First-principles data

formula, case, functional, remark, mean bond length of F bound to 3 cations (inside the film) [Å], mean Bader charge of F bound to 3 cations (inside the film) [e]
freestanding (111)-oriented monoclinic HfO2 (P21/c) thin film with a thickness of 5 cation layers, 4 O replaced by 2 F apiece on each surface per 49 Å² cell, r2SCAN+rVV10, not checked against measurements, 2.26, -0.79
"free-standing Hf0.5Zr0.5O2 slab (parent phase: polar orthorhombic Pca21, orientation: (011), cation layers: 8)", "c as the polar axis, Hf and Zr alternating plane by plane, 3 O removed from each face of the 37 Å² slab cell with 2 F added for each one", r2SCAN+rVV10, not checked against measurements, 2.25, -0.81